DFT results

With PBE0-D3(BJ)//ωB97X-D3(BJ), we obtain for the gas-phase dissociative ionization e⁻ + FeI2(CO)3 → FeI2(CO)2⁺ (rearranged) + CO + 2 e⁻ (remark: not checked against measurements; a ground state's spin is unsure) a thermodynamic threshold energy at 0 K of 8.98 eV.
Calculations on an In atom (neighbours O at 1.96, 2.08, 2.10 and 2.14 Å; nearest metal Ga at 3.14 Å; 2.45 Å from the defect) at an O vacancy (charge +2; the missing O was bonded to 1 In, 1 Ga and 2 Zn; nearest metals In at 2.4 Å, Zn at 2.5 Å, Zn at 2.8 Å, Ga at 3.0 Å and Ga at 3.3 Å) in a-In–Ga–Zn–O with cation ratio In:Ga:Zn = 1:3:2 with HSE06 on r2SCAN geometries (remark: such values missed their lab check, which had only other elements; a learned potential made the glass) yield an indium-115 quadrupolar coupling C_Q of -316 MHz and a quadrupolar asymmetry of 0.46.
Calculations on an arsenic-for-aluminum substitution (As_Al) in wurtzite AlN (space group P63mc) (defect charge -2, As relaxes away from the ideal site) with GGA-PBEsol (remark: from a small supercell, whose images affect the defect strongly) yield an As self-force constant along the softest principal axis of 12.1 eV/Å², a middle eigenvalue of the on-site force-constant matrix of As of 12.5 eV/Å² and a maximum principal value of the onsite force-constant tensor Φii of the arsenic atom of 13.4 eV/Å².
Calculations on the dissociation of gas-phase P(SiH3)⁻ into P and SiH3⁻ with ωB97M-V//ωB97X-D3(BJ) (remark: not checked against measurements) yield a dissociation energy at 0 K of 2.92 eV.
With ωB97M-V/SMD//B3LYP-D4 with 12 explicit outer waters and a learned potential's vibrations, we obtain for the aqueous conversion of [La(NH3)(H2O)7]³⁺ (square antiprismatic, singlet) to [La(NH3)(H2O)8]³⁺ (tricapped trigonal prismatic, singlet) (equation balanced using liquid H2O) (remark: not checked against measurements; unsure by about 10 kJ/mol) a ΔG° at 25 °C of 17.0 kJ/mol.
With r2SCAN+rVV10, we obtain for CH4 adsorbed on OH-terminated 4H-SiC(0001), with one OH on each top Si atom (molecular adsorption, coverage 1.02 nm⁻²) (remark: an idealized termination) an adsorbate charge state from Bader charge analysis (net charge, electron gain negative) of 0.00 e and a vacuum-level change caused by the adsorbate of -0.02 eV.
With HSE06-D3(BJ)//r2SCAN+rVV10, we obtain for the reaction [C4H4N]* + Hf(NMe2)4 → NMe2* + [C4H4N]Hf(NMe2)3 (Hf(NMe2)4 = tetrakis(dimethylamido)hafnium) at a full inhibitor layer of pyrrole (bound by pyrrole + OH* → C4H4N* + H2O; 3.3 per nm²) on amorphous HfO2 with 6.7 OH per nm² (1.19 nm² cell) (remark: not checked against measurements; from a constrained structure, not a true saddle; one patch of a glass that a learned potential made; the constraint may raise the top) a transition-state energy relative to the separated reactants of 0.42 eV and an activation energy from the adsorbed state of 1.52 eV.
With r2SCAN + T-matrix and Boltzmann transport, we obtain for a substitutional indium dopant (In_C) in cubic diamond (C) (net charge -1 per defect, number density 1 x 10^20/cm^3, scattering by free charge carriers excluded) (remark: this method missed its lab check on dopants that give free carriers) a loss of lattice thermal conductivity (LTC) at room temperature of 80 % and an increase in inverse thermal conductivity at room temperature of 1.7 m K/kW.
Calculations on orthorhombic Zr3AlN (space group Cmcm) (DFT-r2SCAN optimised structure, a0 < c0 < b0) with PBEsol + Boltzmann transport with a constant mean free path (remark: the same calculation in r2SCAN missed its lab check; so anisotropic that a polycrystal's value can lie far from the mean) yield an effective carrier density derived from the magnitude of the averaged Hall coefficient at 295 K of 2.36 ×10²² cm⁻³ and a Hall mobility per nm of mean free path at 295 K of 1.72 cm² V⁻¹ s⁻¹.
With rev-vdW-DF2, we obtain for AlCl* → Al* + Cl* on RhAl(110) (Al/Rh termination) a transition-state Al–Cl bond length for the bond being broken of 2.81 angstrom, a TS imaginary mode frequency with a frozen slab (absolute value) of 96 1/cm, a net QTAIM charge on the adsorbate in the transition state of 0.39 e and a change in forward activation energy on including zero-point energy of -0.02 eV.
With PBEsol on r2SCAN geometries, we obtain for C on O's site (0.8 Å outside the electrode's outer plane; nearest its centre are C at 0.0 Å, N at 1.3 Å and Ti at 1.9 Å) in a stack of monoclinic ZrO2(010) slab contacted on both sides by TiN(001), with a surplus of 5.5 O atoms nm⁻² (remark: atoms' shifts narrowly missed their lab check; one small model of the interface; includes a wider rearrangement of the stack; atoms move off their sites) a defect-induced initial-state Ti 2p core-level shift for one atom 3.2 Å from the defect center of -0.61 eV, a defect-induced initial-state N 1s core-level shift for one atom 3.3 Å from the defect center of -0.23 eV, a defect-induced initial-state O 1s core-level shift for one atom 3.3 Å from the defect center of 0.14 eV and a defect-induced initial-state N 1s core-level shift for one atom 3.5 Å from the defect center of 0.10 eV.
Calculations on interstitial platinum (Pt_i) in quartz (SiO2) (space group P3221) (μ_tot(q = 0) = 0 μB, μ_tot(q = -1) = 1 μB) with HISS (remark: one charge is never the lowest (negative U)) yield a configuration coordinate displacement ΔQ for the 0/-1 transition of 10.63 amu^½ Å and a largest shift in atomic position between the relaxed 0 and -1 charge states of 0.61 angstrom.
With rev-vdW-DF2, we obtain for atomic C adsorbed on Si-terminated CoSi2(111) precovered with 16.1 Si per nm² (slab cell with a surface area of 1.12 nm²) (remark: the surface itself rearranges) a sum of net atomic Bader charges over the adsorbate of -2.57 e, a ΔWF on adsorption of -0.03 eV and a highest harmonic vibrational frequency of the adsorbate of 644 1/cm.
Calculations on one H2 molecule in Nb2O5 in non-crystalline form (at the migration bottleneck of one glass model, inside a ring with 6 Nb and 6 O members, centred 2.01 Å from the nearest atom before gas insertion, tightest contact 2.27 Å from guest H to host O) with PBE0-D3(BJ) on r2SCAN+rVV10 geometries (remark: not checked against measurements; a learned potential made the glass; bonds of the glass change) yield a permeation activation energy EP (maximum along the most favorable pathway through the glass, measured from the free gas) of 0.16 eV and a percolation barrier for diffusion through the glass, measured from the deepest site of 0.36 eV.
With BEEF-vdW on rescaled rev-vdW-DF2 geometries, we obtain for In in place of one Ni atom 4.0 Å below the ferromagnetic Ni(111) surface (remark: the same calculation in rev-vdW-DF2 missed its lab check on pure metals) an energy to replace one nickel atom with indium, referred to gaseous InH3 less 3/2 H2 and to ferromagnetic solid nickel of -1.62 eV.
With optB88-vdW//r2SCAN+rVV10, we obtain for the reaction N-H* + PH3 → N-PH2* + H2 on non-crystalline Si3N4 with 4.3 surface NH2 and 4.3 surface NH per square nanometer (in-plane cell area 1.16 nm²) (remark: not checked against measurements; its edge-sharing tetrahedra may be unusually reactive; one patch of a glass that a learned potential made; the slab has a lower form) a ΔE, separated reactants → adsorbed products of 0.05 eV, an overall reaction energy, separated reactants to separated products of 0.17 eV and a desorption energy E_des of the gas-phase product of 0.12 eV.